Within HSE06 on r2SCAN geometries, an In atom (neighbours O at 2.10, 2.10, 2.23, 2.24, 2.40 and 2.44 Å; nearest metal Ga at 3.07 Å; 3.75 Å from the defect) at an O vacancy (charge +1; the missing O was bonded to 1 In and 3 Ga; nearest metals Ga at 1.6 Å, Ga at 1.8 Å, Ga at 2.3 Å, In at 2.4 Å and Ga at 3.2 Å) in amorphous multicomponent oxide with In, Ga and Zn cations in a mole ratio of 1:3:2 (remark: a learned potential made the glass; this form is never the stable one in HSE06) is found to have a net s spin on the atom (in its PAW sphere) of 0.002 electrons, a net p spin on the atom (in its PAW sphere) of 0.000 electrons and a net d spin on the atom (in its PAW sphere) of 0.000 electrons.